DFT results

When a neutral Zn vacancy (site 2 of 2) in MgCdZn4O6 (P3) (36-atom cell) is calculated with TM, the net spin moment of the cell is 1.999 μB and the largest spin moment on one atom is 0.274 μB. When a neutral vacant manganese site (Va_Mn) in Rh₅Mn (P4/mmm) (48-atom cell, Mn-rich) is calculated with GGA-PBEsol, the formation energy is 2.6 eV. When Zn₄Cu₄Hf (I4/mmm) is calculated with r2SCAN meta-GGA, the volume is 14 Å³/atom. We ran HSE06 hybrid DFT on InHg₂AgSe₂S₂ (Fmm2) (remark: doubtful: it includes the strain energy of another functional's geometry) and found that its energy of mixing from AgHg2InS4 and AgHg2InSe4 in the I-42m structure is 5.015 meV/atom. We ran DFT-LDA on the (1 1 0) surface plane of InBi₃Te₆ (Cmc2₁) (9.6 Å film) (remark: doubtful: it includes the strain energy of another functional's geometry) and found that its surface energy is 0.2 J/m2. When the (0 1 0) surface plane of Al₂InAs₃ (Cc) (12.3 Å film) is calculated with AM05, the calculated band gap is 1.1 eV. We ran HSE06 hybrid DFT on silver substituting for palladium (Ag_Pd) (next to 2 Mg, 4 Mn and 6 Pd) in Pd₅Mn₂Mg (C2/m) (1 in 20) (remark: doubtful: it includes the strain energy of another functional's geometry) and found that its substitution energy is 0.9 eV. We ran r2SCAN meta-GGA on the (100) surface of BiMnO3 (Pnma) (11.2 Å film) and found that its electron affinity is 4.7 eV. When the (1 1 0) surface plane of SnAu₂ (I4/mmm) (13.1 Å film) is calculated with GGA-PBEsol (remark: doubtful), the density of states within about 0.2 eV of the Fermi level is 0.350 states/eV per atom. We ran OFR2 on Ta₂CN (P6̄m2) and found that its density of states within about 0.4 eV of the Fermi level is 0.510 states/eV per atom. When LiRb₂Sb (Cmcm) is calculated with PBE0, the median energy of the optical transitions is 4.019 eV. We ran HSE06 hybrid DFT on Cs2YbBrCl3 (Immm) (remark: 4f levels left out) and found that its calculated band gap is 6.1 eV. When a neutral vacant iron site (Va_Fe) (next to 1 Co, 4 Fe and 3 Ni) in NiCoFe₆ (R3̄m) (32-atom cell, from the pure elements) is calculated with SevenNet-l3i5 (machine-learned potential), the formation energy is 1.4 eV. When SnIrHf (F4̄3m) is calculated with r2SCAN meta-GGA, the lattice constant a is 6.332 Å, the density is 12.81 g/cm³, the mean distance to the nearest neighbour is 2.742 Å and the shortest distance between two atoms is 2.742 Å. We ran DFT-LDA on MgCo2B2 (I4/mmm) and found that its density of states within about 0.4 eV of the Fermi level is 0.346 states/eV per atom. When Al₄RhRu₃ (P4/mmm) is calculated with GGA-PBEsol (remark: without LO-TO splitting), the highest zone-center phonon is 371 cm-1. We ran MS-B86bl on GaIn₅N₃PAs₂ (Cm) and found that its density of states within about 0.4 eV of the Fermi level is 0.112 states/eV per atom. When a neutral Te-on-Se antisite in BaTeSe2 (C2/c) (32-atom cell, from the pure elements) is calculated with HSE06 hybrid DFT (remark: doubtful: it includes the strain energy of another functional's geometry), the formation energy is 0.5 eV. When phosphorus substituting for tin (P_Sn) in CaSnO₃ (calcium metastannate) (R3̄) (1 in 8) is calculated with MACE-MPA-0 (machine-learned potential), the substitution energy is 0.6 eV. We ran GGA-PBEsol on the (101̄0) surface plane of Ga₄Pt₂RhBa (R3̄m) (4.9 Å film) and found that its surface energy is 1.2 J/m2. We ran MACE-MPA-0 (machine-learned potential) on SnNi₆Rh₈Ge (Cmmm) and found that its bulk modulus is 211 GPa. When the (0 1 0) surface plane of RuSr₃C₄ (C2/m) (9.4 Å film) is calculated with r2SCAN meta-GGA, the surface energy is 1.2 J/m2. We ran r2SCAN+SOC on cadmium substituting for tin (Cd_Sn) in SnNiLa₃ (P6₃/mmc) (1 in 6) (remark: doubtful: it includes the strain energy of another functional's geometry) and found that its substitution energy is 1.0 eV. When Ba2CaScTi2O9 (P-3m1) is calculated with SevenNet-0 (machine-learned potential), the volume is 13 Å³/atom.